| formula | symmetry | system | theory | remark | result |
|---|---|---|---|---|---|
| GePt2Si | Pmm2 | fixed Ni2GeSi cell | GGA-PBE | - | electronic density of states near the Fermi level (within about 0.2 eV) 0.104 states/eV per atom |
| Mg4STe3 | P-4m2 | +1.5% biaxial strain in (001), no Poisson relaxation | HSE06@PBE | - | calculated bandgap energy 2.79 eV |
| ReW | Cmmm | +2% biaxial strain in (100), no Poisson relaxation | r²SCAN | - | calculated bandgap energy 0.00 eV |
| HfTiSi4 | Amm2 | -1% uniaxial strain along [100] | GGA-PBEsol | - | electronic density of states near the Fermi level (within about 0.2 eV) 0.233 states/eV per atom; elastic strain energy 1.254 meV/atom; uniaxial normal stress (compression negative) -2.583 GPa |
| AlBN2 | P3m1 | -3% uniaxial strain along [11-20], other dimensions held | GGA-PBEsol | - | avg. NN distance rNN 1.624 angstrom; d_min(N–first shell) 1.512 angstrom; d_max from N to its first coordination shell 1.885 angstrom |
| trirutile-type magnesium tantalate | - | uniaxial ε_[001] = +1.6%, ε⊥ = 0 | GGA-PBEsol | - | avg. NN distance rNN 2.000 angstrom; d_min(Mg–first shell) 2.080 angstrom; d_max from Mg to its first coordination shell 2.136 angstrom |
| CaHMgN | I41md | under biaxial strain of +0.75% in the (100) plane | DFT-LDA | - | volume 13.1 Å³/atom |
| CdSb2Sn | P3m1 | uniaxial strain ∥ [0001]: +3% | SevenNet-0 (machine-learned potential) | - | volume 37.1 Å³/atom |
| F3MnORb | Pbam | - | r²SCAN | - | maximum local spin moment 3.320 μB |
| Al2GaN4Sc | Pm | uniaxial strain ∥ [010]: +1.5% | GGA-PBEsol | - | low-frequency dielectric constant 10.8 |
| CoIr | P4/nmm | P4/nmm-ordered, unlike-pair fraction 17% | GGA-PBE | - | electronic density of states near the Fermi level (within about 0.4 eV) 1.239 states/eV per atom; spin polarization around the Fermi energy -33.71 %; maximum local spin moment 1.740 μB |
| Ag2Br2INa | P3m1 | - | GGA-PBE | - | calculated Eg (direct) 1.383 eV |
| GeO4Si | I-4 | - | PW91 | - | formation energy per atom -2.17 eV/atom |
| GaIn3N4 | P3m1 | - | GGA-PBEsol | - | unit cell dimension a 3.448 angstrom; unit-cell edge length c 11.24 angstrom; theoretical density 6.747 g cm⁻³; avg. NN distance rNN 2.072 angstrom |
| LiGaMo2O8 | P-1 | -2.4% biaxial strain in the (010) plane | GGA-PBEsol | doubtful | electron effective mass m* 3.56 m_e |
| 2H beta-gallium selenide | - | under biaxial strain of +2.4% in the (0001) plane | PBE+D3(BJ) | - | frequency of the lowest Γ-point optical mode (negative values denote imaginary frequencies) 14.95 cm-1 |